DFT-r2SCAN predicts that substitutional Cr on the Fe site (Cr_Fe) in Hf₂FeIr (space group No. 123) (sublattice concentration 1/8) has a DOS within ~0.4 eV of EF of 0.616 states/eV per atom, a spin polarization near EF of 2.99 %, a total spin magnetic moment of the cell of 8.968 μB and a highest spin magnetic moment among all atomic sites of 2.050 μB. DFT-r2SCAN predicts that a neutral Sb vacancy (V_Sb) in AgCu₂SbTe₄ (space group No. 121) (40 atoms/cell) has a mean outward relaxation of the nearest neighbours around the defect of -0.321 angstrom and a maximum host-atom displacement of 0.356 angstrom. DFT-r2SCAN gives RbCl2 (space group I4/mmm) a calculated band gap of 2.75 eV. DFT-r2SCAN predicts that substitutional In on the Pd site (In_Pd) (site 1 of 3) in Sr₂Pd₄CuSn₃ (space group No. 115) (sublattice concentration 1/16) has a DOS within ~0.4 eV of EF of 0.477 states/eV per atom. PBEsol+SOC gives the NpIrSn(101̄0) surface (space group No. 189) (slab thickness = 6.3 Å) a DOS within ~0.2 eV of EF of 2.264 states/eV per atom, a highest spin magnetic moment among all atomic sites of 3.403 μB and a maximum on-site orbital magnetic moment (absolute value) of 3.516 μB. DFT-PBEsol gives substitutional P on the S site (P_S) in Cs₄SSe (space group No. 166) (sublattice concentration 1/4) a total spin magnetic moment of the cell of 1 μB and a highest spin magnetic moment among all atomic sites of 0.266 μB. DFT (LDA) gives RuCoAl (space group Cmcm) a magnetization M of 0.55 μB/atom. DFT-PBEsol predicts that Zr4FeGa (space group P4/mcc) has an elastic constant C33 of 147.9 GPa, an elastic constant C44 of 15.88 GPa, a Poisson's ratio (Voigt–Reuss–Hill average) of 0.419, a polycrystalline longitudinal elastic wave velocity vl of 4.395 km s⁻¹, a vt (polycrystal) of 1.642 km s⁻¹ and an elastic Debye temperature θD of 208.2 K.